Computed values

Calculations on PdZrSi (#62) with HSE06 + spin-orbit coupling yield an intrinsic Seebeck coefficient at room temperature with DOS scattering of -18 μV K⁻¹, an intrinsic Seebeck coefficient at 600 K with DOS scattering of -32 μV K⁻¹ and an intrinsic Seebeck coefficient at 900 K with DOS scattering of -33 μV K⁻¹.

Calculations on CaAl4S7 (Pmn21) with r2SCAN meta-GGA (remark: without LO-TO splitting) yield a highest phonon wavenumber at q = 0 (without LO–TO splitting) of 543 cm-1.

With r2SCAN + spin-orbit coupling, we obtain for ZnBaSi (#194) (remark: The undoped crystal's own electrons and holes change the coefficient by 10 μV/K or more up to 10²¹ per cm³ at 300 K, up to 10²¹ at 600 K and up to 10²¹ at 900 K, and the second set's often at heavier doping and lower temperature too. Those values, of which some even have their sign reversed, hang on the overlap, and on giving electrons and holes the same relaxation time. r2SCAN can close a real gap. HSE06 gives these bands no gap) a S (undoped, 300 K) of -2 μV K⁻¹, a S (undoped, 600 K) of -2 μV K⁻¹ and a S (undoped, 900 K) of 2 μV K⁻¹.

With r2SCAN + spin-orbit coupling, we obtain for CB electrons in Sb4Se3S3 (#11) (remark: The undoped crystal's own electrons and holes change the coefficient by 10 μV/K or more up to 10¹⁸ per cm³ at 900 K, and the second set's often at heavier doping and lower temperature too. Those values hang on the gap, and on giving electrons and holes the same relaxation time. r2SCAN usually makes a gap too narrow. HSE06 gives these bands a gap of 1.47 eV) a Seebeck coefficient S at room temperature and doping concentration 1e+18 cm⁻³ of -492 μV K⁻¹, a Seebeck coefficient S at room temperature and doping concentration 1e+19 cm⁻³ of -294 μV K⁻¹, a Seebeck coefficient S at room temperature and doping concentration 1e+20 cm⁻³ of -106 μV K⁻¹ and a Seebeck coefficient S at room temperature and doping concentration 1e+21 cm⁻³ of -27 μV K⁻¹.